Simulation summary

[r2SCAN+rVV10] a-GeO2, reaction Ge-O + H2O → Ge-OH + H-O of one molecule with one Ge-O bond, at one 1.75 Å bond picked as typical, with the attacked Ge bonded to 4 O, and the leaving O to 2 Ge at an angle of 122° to the bond, in the product (remark: a learned potential made the glass; the attacked bond doesn't fully break): Ge–O distance for the scissile bond (attacked to departing atom) = 2.05 Å, distance between the attacked Ge and the O of the molecule = 1.80 Å, distance between the O of the molecule and the transferred H = 2.67 Å, O···H distance (leaving atom to transferred atom) = 1.00 Å